{"compound": "Hg6SeTe6Zn", "space_group": "No. 160", "system": "-1% uniaxial strain along [0001]", "method": "PBEsol", "mean ε_trans [%]": 0.304}
{"compound": "Se2TaTe2W", "space_group": "No. 187", "system": "-1% uniaxial strain along [1-100]", "method": "rev-vdW-DF2", "mean ε_trans [%]": 0.226}
{"compound": "Hf2ZrNbO8", "space_group": "P-4m2", "system": "+1.5% uniaxial strain along [110]", "method": "r2SCAN", "mean ε_trans [%]": -0.329}
{"compound": "Bi2CaMg2", "space_group": "No. 164", "system": "+1.5% uniaxial strain along [0001]", "method": "r2SCAN", "mean ε_trans [%]": -0.282}
{"compound": "Cu2LaSi2", "space_group": "No. 139", "system": "+1.5% uniaxial strain along [110]", "method": "r2SCAN", "mean ε_trans [%]": -0.402}
{"compound": "ReRh", "space_group": "No. 123", "system": "+2% uniaxial strain along [110]", "method": "PBE", "mean ε_trans [%]": -0.633}
{"compound": "CuI2O2Sr2", "space_group": "No. 139", "system": "-2.4% uniaxial strain along [110]", "method": "PBE+D3(BJ)", "mean ε_trans [%]": 0.798}
{"compound": "Ga4S2SeTe", "space_group": "No. 156", "system": "+1% uniaxial strain along [1-100]", "method": "PBE+D3(BJ)", "mean ε_trans [%]": -0.244}
{"compound": "CuAu-ordered GaAlN2", "space_group": "P-4m2", "system": "-1% uniaxial strain along [001]", "method": "PBEsol", "mean ε_trans [%]": 0.356}
{"compound": "CdMg4O6Zn", "space_group": "No. 164", "system": "-1% uniaxial strain along [11-20]", "method": "PBEsol", "mean ε_trans [%]": 0.247}
{"compound": "orthorhombic tridymite (SiO2)", "space_group": "C2221", "system": "+1.6% uniaxial strain along [100]", "method": "PBE", "mean ε_trans [%]": 0.257}
{"compound": "Ag2S6TeV3", "space_group": "No. 189", "system": "+1.2% uniaxial strain along [1-100]", "method": "r2SCAN", "mean ε_trans [%]": -0.237}
{"compound": "ordered Mg0.5Hg0.5S", "space_group": "No. 160", "system": "-0.8% uniaxial strain along [11-20]", "method": "LDA", "mean ε_trans [%]": 0.303}
{"compound": "Sn4Ge9Si3", "space_group": "P3m1", "system": "+1.5% uniaxial strain along [0001]", "method": "PBEsol", "mean ε_trans [%]": -0.249}
{"compound": "Ca2O8P2Sr", "space_group": "No. 166", "system": "+1.2% uniaxial strain along [0001]", "method": "r2SCAN", "mean ε_trans [%]": -0.309}
{"compound": "C3Nb2Ta", "space_group": "No. 155", "system": "+1.5% uniaxial strain along [0001]", "method": "PBEsol", "mean ε_trans [%]": -0.288}
{"compound": "AlGa2P3", "space_group": "No. 156", "system": "-2.4% uniaxial strain along [1-100]", "method": "PBEsol", "mean ε_trans [%]": 0.600}
{"compound": "w-boron nitride", "system": "-3% uniaxial strain along [11-20]", "method": "PBEsol", "mean ε_trans [%]": 0.291}
{"compound": "MoSTe", "space_group": "No. 160", "system": "+2% uniaxial strain along [1-100]", "method": "r²SCAN+D3(BJ)", "mean ε_trans [%]": -0.457}
{"compound": "CrMoN5W3", "space_group": "No. 156", "system": "+1% uniaxial strain along [0001]", "method": "PBEsol", "mean ε_trans [%]": -0.258}
{"compound": "C3Nb4Ta2", "space_group": "No. 164", "system": "+0.75% uniaxial strain along [1-100]", "method": "PBE", "mean ε_trans [%]": -0.199}
{"compound": "Bi4GeTe7", "space_group": "No. 164", "system": "+3.6% uniaxial strain along [11-20]", "method": "rev-vdW-DF2", "mean ε_trans [%]": -1.161}
{"compound": "rhombohedral antimony", "system": "-0.5% uniaxial strain along [11-20]", "method": "PBEsol", "mean ε_trans [%]": 0.176}
{"compound": "ordered AlAs0.5Sb0.5", "space_group": "No. 160", "system": "+1% uniaxial strain along [11-20]", "method": "PBE", "mean ε_trans [%]": -0.239}